Simulation summary

ZrSeTe (F-43m) was studied in LDA, where its cell volume per atom equals 27 Å³/atom.

Ag2CuAl (Imm2, orthorhombic) was studied in HSE12s, where its mean density of states in a window of roughly ±0.2 eV centred on E_F equals 0.222 states/eV per atom and its mean Fermi speed equals 12.80 10⁵ m/s.

Within LDA, GeSbTe3 (R3m) (-0.8% uniaxial strain along [1-100]) is found to have a calculated bandgap energy of 0.0 eV.

Within r2SCAN+D3(BJ)-ATM, TiAlO3 (R-3) (+0.5% biaxial strain in the (0001) plane) is found to have a cell volume per atom of 10 Å³/atom.

Within N12, Zr6C5 (C2/m, monoclinic) is found to have an E_form of -0.9 eV per atom.

Within MS-PBEl, Rh3Cu2In (P4/mmm, tetragonal) (on the lattice of Rh3Zn2In) is found to have a net spin moment of 0.2 μB per atom.

Within PET-MAD-S 1.6 (machine-learned potential), PbCaF4 (I4_1/amd, tetragonal) is found to have a C44 of 26.14 GPa, a ν (Hill average) of 0.331, a longitudinal sound velocity v_l (polycrystalline) of 4.486 km s⁻¹, a transverse sound velocity v_t of the polycrystalline aggregate of 2.253 km s⁻¹ and a Debye temperature from elastic constants of 302.2 K.

Ru2PtNi (P4mm) was studied in LDA, where its calculated bandgap energy equals 0.0 eV.

Within HSE06, Cs2K2Mg4SbAs3 (I4mm) is found to have a unit-cell parameter a of 6.606 Å, a length of lattice vector c of 17.09 Å, a calculated density of 3.506 g/cm³, an avg. NN distance r_NN of 3.024 Å, a minimum first-shell coordination distance d_min of Sb of 2.887 Å and a largest Sb–ligand distance in the first coordination shell of 2.887 Å.

Within r2SCAN, ZnAgGaTe3 (Cm) is found to have a lowest Γ-point phonon frequency excluding acoustic modes (imaginary reported as negative) of 32.79 cm⁻¹, a Tr(κ_L)/3 at 300 K of 3.339 W/(m·K) and a lattice thermal conductivity (κ_xx + κ_yy + κ_zz)/3 at 300 K with one isotope per element of 3.370 W/(m·K).

InGaSe2I2 (Cm, monoclinic) was studied in HSE06+D3(BJ), where its electron effective mass equals 0.31 m0.

Within r2SCAN, La2Al2TeSe3 (Pm, monoclinic) is found to have an electron effective mass of 0.77 m0.